Crystal & Symmetry & Theory & Calculated band-gap energy [eV] \\
\hline
Y5AgIn4 & P4/mmm & DFT-HSE06 & 0.00 \\